Computed values

c-CH(O)CH2CH2CHCHCH2CH2CH/Ru(0001) | rev-vdW-DF2 (remark: this method missed its lab check) | energy of formation from H2O(g), CH4(g) and H2(g): 6.19 eV
hole-induced peroxide defect (self-trapped holes, net charge +2) in amorphous InGaZnO4 generated by melt quenching at 3 K/ps, on atoms within a few Å of an O site at the top of the valence band, originally bonded to Zn at 1.89 Å, Zn at 1.94 Å, Zn at 1.99 Å, Zn at 2.10 Å, Fermi level at the conduction band minimum, against the perfect film | DD-PBE0 (remark: a learned potential made the glass; not checked against measurements, and a related check on crystals missed; one site in one model) | E_f (q = +2): 3.69 eV
CH3C(O)CHC(CH2)O adsorbed on Mo(111) | r²SCAN+rVV10//rev-vdW-DF2 (remark: the same calculation in rev-vdW-DF2 missed its lab check) | energy of formation from CH4(g), H2O(g) and H2(g): 2.81 eV
interstitial hydrogen near the interface between amorphous SiO2 and amorphous InGaZnO4 in model 2, host a-InGaZnO4, depth from interface 2: 3.5 Å, bonded neighbors: 1 O at q = +1, 1 Ga and 1 In at q = -1, Fermi level: VBM of a-InGaZnO4, reservoir: H2 molecules | HSE (remark: one site in one model; its depth differs with its charge; not checked against measurements) | E_f (q = +1): -3.55 eV
P_In defect near the interface between HfO2 and In-terminated InP(001), 3.6 Å into the InP from interface 1, the upper cation-terminated (001) face of InP against HfO2, at a site bonded to 4 P, Fermi level at the VBM of InP, against black P and tetragonal In | r²SCAN (remark: one site in one model; includes a wider rearrangement of the stack; its depth differs with its charge; not checked against measurements) | E_f (q = +2): 0.79 eV | E_f (q = +1): 2.03 eV
AlH(N(CH3)3) on the (111) surface of rhodium | RPBE//rev-vdW-DF2 (remark: the same calculation in rev-vdW-DF2 missed its lab check) | E_f (vs. Al(s), CH4(g), NH3(g), H2(g)): 1.12 eV
CH3C(CH2)(CH3)NH2 adsorbed on Ir(111) | rev-vdW-DF2 (remark: this method missed its lab check) | energy of formation from CH4(g), NH3(g) and H2(g): 1.30 eV
O_i defect in amorphous In-Zn oxide, cation ratio In:Zn = 1:2, at a site where it rests at charge 0 as a peroxide ion, with O bonded to In at 2.18 Å, In at 2.23 Å, In at 2.32 Å, and O bonded to Zn at 2.02 Å, Zn at 2.05 Å, Zn at 2.27 Å, Fermi level at the conduction band minimum, against ½O2 | HSE (remark: a learned potential made the glass; not checked against measurements, and a related check on crystals missed; a single hole may be bound too weakly; one site in one model; includes a lasting rearrangement of the glass; a lower form of another sort isn't counted) | E_f (q = -1): 0.73 eV